First-principles data

gaseous TiMeF⁻, doublet, anion of: fluoro(methyl)titanium / ωB97X-D3(BJ) / Ti–C separation: 2.150 Å / Ti–F separation: 1.851 Å / bond angle ∠(C–Ti–F): 132 deg
Cl–Cd pair (neutral atoms, isolated), ΔE = E_pair − ΣE_atom, lowest electronic state identified / scalar-relativistic MP2 (remark: not checked against measurements) / interaction potential at an internuclear distance of 1.4 Å: 21.67 eV / interaction potential at an internuclear distance of 1.5 Å: 13.49 eV / interaction potential at an internuclear distance of 1.6 Å: 7.914 eV / interaction potential at an internuclear distance of 1.8 Å: 1.689 eV / interaction potential at an internuclear distance of 2 Å: -0.885 eV / interaction potential at an internuclear distance of 2.2 Å: -1.733 eV
amorphous In-Ga-Zn oxide (In:Ga:Zn = 1:3:2), O atom (bonded to 3 Ga at 1.86 to 1.93 Å), defect-free, quenched sample 4 / r2SCAN (remark: such values missed their lab check; a learned potential made the glass) / C_Q (e²qQ/h) of ¹⁷O: 5.89 MHz / asymmetry parameter η of the electric field gradient tensor: 0.37
amorphous Al2O3 with 7.2 F per nm², reaction F* + MoOCl4 → MoOFCl4* (bound by one of its O in the place of that F), 1.11 nm² cell, gas at 10 Pa / transition-state theory on HSE06-D3(BJ)//r2SCAN+rVV10 (remark: r2SCAN+rVV10 missed its lab check on sticking probabilities; includes a rearrangement of the surface; one patch of a glass that a learned potential made; the product can fall back, so it assumes a further step that takes 1 s; the slab has a lower form; with estimated vibrations) / log10 of net reaction events per site per second at 150 °C, disregarding competing reactions: -8.7 / log10 of net reaction events per site per second at 250 °C, disregarding competing reactions: -8.5 / log10 of net reaction events per site per second at 350 °C, disregarding competing reactions: -9.4 / log10 of net reaction events per site per second at 450 °C, disregarding competing reactions: -10.2